Computed values

MnP-type NiSi (space group Pnma) (+1% uniaxial strain along [010], other dimensions held) was studied in GGA-PBE, where its density of states within about 0.2 eV of the Fermi level equals 0.257 states/eV per atom, its energy relative to the unstrained cell equals 0.779 meV/atom and its uniaxial stress, positive in tension equals 2.186 GPa.
Co2NiGe6 (space group P-3m1) (on the lattice of Co2NiSi6) was studied in GGA-PBE, where its mean distance to the nearest neighbour equals 2.311 Å and its mean distance from the Ge site to its first shell of neighbours equals 2.446 Å.